Calculated properties

O-site N in amorphous Ga-Zn mixed oxide ([Ga]:[Zn] = 1:2), averaged over 3 sites where the replaced O was coordinated by 2 Ga and 1 Zn; hybrid DFT (HSE06) (remark: a learned potential made the glass; not checked against measurements, and a related check on crystals missed; a single hole may be bound too weakly); effective correlation energy U: 0.10 eV
baddeleyite-type HfO₂, Sn_{Hf}-Sr_{Hf} complex, charge -1, spin 1/2, about C1 symmetry, nucleus: Hf with 7 O at 2.04 to 2.21 Å, 2.17 Å from the atom with the most spin; r2SCAN on HSE06 geometries (remark: this charge is never the stable one); net spin on the atom (in its Voronoi cell): -0.006 electrons
α-cristobalite SiO₂(101) with 4.9 Q³ silanols/nm², C atom (in C4H10O2Sb; bonded to 2 H, O and C; C-O 1.43 Å, C-C 1.51 Å) of the adsorbed product of the step O-H* + Sb(OEt)3 → O-Sb(OEt)2* + EtOH, θ = 0.61 nm⁻²; r2SCAN on r2SCAN+rVV10 geometries (remark: the product may have lower forms); Bader charge of C (ground state): 0.54 e
Si₂H₆(ads) → SiH₃SiH₂(ads) + H(ads) on Si-terminated NbSi₂(101̄2), CH₃-precovered at 7.8 nm⁻², supercell area of 1.53 nm²; RPBE//rev-vdW-DF2 (remark: the surface itself rearranges; the layer rearranges into a higher form than its reference, and a lower one may exist; may include a further rebuilding of the surface; only an estimate, as no saddle converged; it binds differently on the clean surface); energy of the transition state less that on the clean surface, both relative to the gas: 1.20 eV
the aqueous cleavage of the Si-O bond of Si(OH)3-OGe(OH)3 (a cluster model of SiGe's oxide) by HF with H3PO4, 3 further explicit waters, etchant at 1 mol/L, its parts already together, associative path; LC-ωPBE-D3(BJ)/SMD//B3LYP-D4 (remark: this method missed its lab check); Gibbs energy barrier at 25 °C (largest rise from the reactants or any minimum reached first): 59.4 kJ/mol; log10 of the Eyring rate per bond in s⁻¹ (25 °C, 1 mol/L of preassociated etchant): 2.4
HfSiO₄ glass, reaction Hf-O + H2S → Hf-SH + H-O of one molecule with one Hf-O bond, attack at the Hf of one HfO6 unit, 2.02 Å bond taken as typical, leaving O shared by 3 Hf at 113° and 147° to this bond; r2SCAN on r2SCAN+rVV10 geometries (remark: barely checked against measurements; a learned potential made the glass; other bonds change too; probably about 0.2 eV too low, to judge by coupled cluster on molecules; the search is unsure in glasses with a metal; includes the molecule's move from another atom, where it may react more easily; the attacked bond doesn't fully break); activation barrier (from the molecule's lowest state beside the bond): 0.91 eV
GaN, Si_{Ga}-Nᵢ complex, charge-state-specific ground-state geometry; hybrid DFT (HSE06) (remark: not checked against measurements); change in formation energy at a hydrostatic volume change of -1.5% (charge +1, Fermi level at the valence band top): 135 meV; change in formation energy at a hydrostatic volume change of +1.5% (charge +1, Fermi level at the valence band top): -130 meV; change in formation energy at -2% biaxial strain in the (001) plane (charge +1, Fermi level at the valence band top): 218 meV; change in formation energy at +2% biaxial strain in the (001) plane (charge +1, Fermi level at the valence band top): -102 meV; change in formation energy at -1% strain under uniaxial stress along [100] in the most favourable orientation (charge +1, Fermi level at the valence band top): 26 meV; change in formation energy at +1% strain under uniaxial stress along [100] in the most favourable orientation (charge +1, Fermi level at the valence band top): -42 meV
ScAl (Pm3̄m, No. 221), Al-site vanadium; PBEsol on r2SCAN geometries (remark: not checked against measurements); solution energy (against bulk V and bulk Al): 0.90 eV
O vacancy near the interface of HfO2/SiO2 on Si(001) (model 2), a-HfO₂ region, 1.1 Å from interface 3 (second interface of SiO₂ with HfO₂), 2-fold Hf, 1-fold Si coordinated; HISS (remark: one site in one model; includes a wider rearrangement of the stack; not converged with the cell's size; a lower structure may be missing; the same calculation in HSE06 missed its lab check); effective correlation energy U (charge +1): -1.90 eV
GaAs (F4̄3m, No. 216), interstitial lithium at the 30° Shockley partial with an gallium core, Burgers vector 1/6⟨112⟩, line along ⟨110⟩, glide plane (111), core structure: glide set, with its core atoms paired along the line, one defect per 16.0 Å of line; DFT (r2SCAN); distance from Li to its nearest atom (in the bulk, charge +1): 2.50 Å; Löwdin charge of Li (in the bulk, charge +1): 0.76 e
a-InGaZnO (In:Ga:Zn = 4:2:3), O atom (bonded to 4 In; 3.80 Å from the defect) at an O vacancy with one H 3.5 Å away (charge -1; as H on metal; the missing O was bonded to 3 In and 1 Zn; the metals nearest to the vacant site are In at 1.9 Å, In at 2.2 Å, In at 2.2 Å, In at 2.4 Å and Zn at 2.9 Å); LAK on r2SCAN geometries (remark: such values missed their lab check; a learned potential made the glass; it may ionize in a larger cell; metals trap two of the electrons, and in HSE06 such forms are almost never as stable as charge +1); quadrupole coupling C_Q of ¹⁷O: 1.63 MHz
bare TiSi₂ (001) substrate (C54 phase), F atom (bonded to Ti of the surface) of reacted CF2 (split into CF (on Si and Ti) and F (on Ti)), θ = 0.64 nm⁻²; r2SCAN ΔSCF on r2SCAN+rVV10 geometries (remark: not checked against measurements; the thin slab distorts; the surface is metastable, as it has a lower form; other products may be lower); core-level F 1s binding-energy shift (relative to F bonded to C in gaseous CF2, after adding the adsorbate-free surface's work function): -7.95 eV; initial-state part of the F 1s shift (relative to F bonded to C in gaseous CF2, after adding the adsorbate-free surface's work function): -3.87 eV; final-state (screening) part of the F 1s shift (relative to F bonded to C in gaseous CF2, after adding the adsorbate-free surface's work function): -4.08 eV